Calculated properties

(010)-oriented SnGeSi₄ surface [Imm2], 6.0 Å film with H-terminated surfaces / DFT (PBEsol) / centre-to-centre vertical distance between the film's highest and lowest atoms other than hydrogen 4.085 angstrom / minimum pair distance r_min (H atoms omitted) 2.339 angstrom
Ge₂Si [P1̄], neutral silicon vacancy (next to 4 Ge), 24-atom cell, Ge-rich growth conditions / DFT (PBE) / formation energy E_f 2.1 eV
(112̄0)-oriented AuCuSnBi surface [P3m1], 8.7 Å thick / DFT (LDA) / E_vac − EF 4.6 eV
(110)-oriented anatase titanium dioxide surface [I4₁/amd], 8.0 Å thick / hybrid DFT (HSE06) / ionization potential 8.0 eV; vs experiment: TiO2 (anatase, I41/amd): ionisation energy = 7.3 eV (valence band maximum relative to vacuum)
CsCl-type SiRu / DFT (PBEsol) (remark: doubtful) / near-Fermi-level density of states (DOS, window half-width ≈ 0.2 eV) 0.127 states/eV per atom
ZrSiC₂ [R3m], neutral interstitial silicon, vs. pure elements, 64 atoms/cell / DFT (PBEsol) / formation energy E_f 0.7 eV
InGaP2 [P3m1], (11-20) surface, 4.0 Å film / LAK / ionization potential 5.9 eV
Hf2Zr2AuCu [C2/m], (100) surface, 11.2 Å film / PET-MAD-S 1.6 (machine-learned potential) / surface energy γ 2.5 J m⁻²
TiWGe₂Si₂ [F222] / DFT (PBEsol) / average volume per atom 14 Å^3/atom
SnPtS4 [Imma], neutral S-on-Pt antisite, 24-atom cell, from the pure elements / DFT (PBEsol) / formation energy E_f 2.6 eV
B2NP [P3m1] / PET-MAD-S 1.6 (machine-learned potential) / ΔEf -0.3 eV per atom
(112̄0)-oriented Si₃Ge₂Sn surface [P3m1], 6.0 Å film with H-terminated surfaces / DFT (PBEsol) / surface energy referenced to the bulk and molecular H₂ 0.209 J m⁻²
Al₂GaP₃ [Cmc2₁] / revPBE+D3(BJ) (remark: doubtful: it includes the strain energy of another functional's geometry) / ΔEf -0.5 eV per atom
CoAgCu [P3m1], manganese-for-cobalt substitution, 11.1% Mn-doped / DFT (PBEsol) (remark: not the ground state) / lattice constant a 2.649 angstrom / lattice parameter c 6.471 angstrom / average of the 12 shortest interatomic distances from the doping site 2.677 angstrom / volumetric strain based on volume per atom 1.022 %
AlInO3 [C2/m] / SevenNet-l3i5 (machine-learned potential) / ΔEf -2.3 eV per atom
HfZr₃Au₆In₆ [Fmm2], neutral interstitial zirconium, vs. pure elements, 32 atoms/cell / PET-OMAD-S (machine-learned potential) / formation energy E_f 1.0 eV
BiSb₃SeTe₅ [Cm], sheet, number of layers: 1 / PET-OMat-S+D3(BJ) (machine-learned potential) / cleavage energy Ecl 0.4 J m⁻²
molybdenum disulfide, sheet / DFT (PBE) / ionization potential 6.0 eV
MgCd2SeTe2 [P3m1], neutral Mg vacancy, 24-atom cell / DFT (PBE) (remark: doubtful) / net μ_spin per cell 0.252 μB / maximum local spin moment 0.022 μB
(001)-oriented rock-salt titanium nitride surface, 10.6 Å thick / rev-vdW-DF2 / E_vac − EF 3.2 eV; vs experiment: TiN (Fm-3m): work function = 3.74 eV
(010)-oriented CdSbS₂Br surface [C2/m], 3.9 Å thick / DFT (PBEsol) / calculated minimum direct band gap 2.426 eV
α-germanium telluride [R3m], neutral tellurium vacancy, Ge-rich chemical potentials, 32 atoms per supercell, biaxial ε∥ = +1.6% in (0001) / vdW-DF (remark: doubtful: it includes the strain energy of another functional's geometry) / formation energy E_f 1.3 eV
TaNbO₅ [P2/m], hydrogen-for-oxygen substitution (site 2 of 6), 1/20 substitution / DFT (PBEsol) / lattice constant a 5.968 angstrom / b-axis length 3.625 angstrom / lattice parameter c 11.83 angstrom / average of the 2 shortest interatomic distances from the doping site 1.921 angstrom / volumetric strain based on volume per atom 5.040 %
ZrVS2Se2 [Pm], sheet, 1 layer / PET-OMat-S (machine-learned potential) (remark: doubtful: it includes the strain energy of another functional's geometry) / ΔEf -1.1 eV per atom